Within LAK on r2SCAN geometries, an O atom (bonded to 2 In and 1 Ga; 2.66 Å from the defect) at interstitial H (charge -1; as a hydroxyl; nearest metals Ga at 2.4 Å, In at 2.5 Å, Zn at 2.7 Å, In at 2.9 Å and In at 3.0 Å) in amorphous InGaZnO4 with a low mass density of 4.75 g cm⁻³ (remark: such values missed their lab check; a learned potential made the glass; metals trap two of the electrons, and in HSE06 such forms are almost never as stable as charge +1) is found to have a nuclear quadrupole coupling constant C_Q of ¹⁷O of 4.86 MHz.
Within HSE06 on r2SCAN geometries, an O atom (bonded to 1 In and 2 Ga at 1.81 to 2.31 Å) in amorphous InGaO_x (In/Ga = 3/1) (quenched, defect-free, sample ID 3) (remark: such values missed their lab check; a learned potential made the glass) is found to have a nuclear quadrupole coupling constant C_Q of ¹⁷O of 6.27 MHz.
Within r²SCAN, an O atom (bonded to 4 In; 2.74 Å from the defect) at an O vacancy holding one H (charge -1; as H on metal; the missing O was bonded to 2 In and 1 Ga; nearest metals In at 1.7 Å, In at 1.8 Å, In at 2.1 Å, In at 3.0 Å and In at 3.6 Å) in amorphous In-Ga-Zn oxide (In:Ga:Zn = 4:1:1) (remark: such values missed their lab check; a learned potential made the glass; it may ionize in a larger cell; metals trap two of the electrons, and in HSE06 such forms are almost never as stable as charge +1) is found to have a nuclear quadrupole coupling constant C_Q of ¹⁷O of 3.19 MHz and an asymmetry ηQ of the quadrupole coupling tensor of 0.76.
Within LAK on r2SCAN geometries, an O atom (bonded to 4 In; 3.84 Å from the defect) at interstitial H (charge -1; as a hydroxyl; nearest metals In at 2.6 Å, In at 2.6 Å, In at 2.8 Å, In at 2.9 Å and In at 3.0 Å) in amorphous In-Ga-Zn oxide (In:Ga:Zn = 10:1:1) (remark: such values missed their lab check; a learned potential made the glass; it may ionize in a larger cell; metals trap two of the electrons, and in HSE06 such forms are almost never as stable as charge +1; includes a lasting rearrangement of the glass) is found to have a nuclear quadrupole coupling constant C_Q of ¹⁷O of 3.06 MHz.
Within r2SCAN with semicore states, an O atom (bonded to 3 In at 2.12 to 2.21 Å) in In2O3 (amorphous) (quenched, defect-free, sample ID 2) (remark: such values missed their lab check; a learned potential made the glass) is found to have a nuclear quadrupole coupling constant C_Q of ¹⁷O of -2.99 MHz.
An O atom (bonded to 2 In and 1 Ga at 1.87 to 2.19 Å) in amorphous In-Ga-Zn-O (In:Ga:Zn = 2:1:1) (quenched, defect-free, sample ID 2) was studied in r2SCAN with semicore states (remark: such values missed their lab check; a learned potential made the glass), where its nuclear quadrupole coupling constant C_Q of ¹⁷O equals 5.43 MHz.
Within r²SCAN, an O atom (bonded to 3 In and 1 Zn; 3.31 Å from the defect) at interstitial H (charge +1; as a hydroxyl; nearest metals In at 2.6 Å, In at 2.7 Å, Zn at 2.9 Å, In at 3.2 Å and In at 3.3 Å) in amorphous In-Ga-Zn oxide (In:Ga:Zn = 4:2:3) (remark: such values missed their lab check; a learned potential made the glass) is found to have a nuclear quadrupole coupling constant C_Q of ¹⁷O of 2.39 MHz and an asymmetry ηQ of the quadrupole coupling tensor of 0.75.
Within LAK on r2SCAN geometries, an O atom (bonded to 2 Ga and 2 Zn; 3.07 Å from the defect) at an O vacancy (charge 0; the missing O was bonded to 2 In and 1 Ga; nearest metals In at 1.7 Å, In at 2.3 Å, Ga at 2.4 Å, Ga at 3.1 Å and Zn at 3.5 Å) in amorphous In-Ga-Zn-O (In:Ga:Zn = 3:1:2) (remark: such values missed their lab check; a learned potential made the glass; it may ionize in a larger cell) is found to have a nuclear quadrupole coupling constant C_Q of ¹⁷O of -3.00 MHz.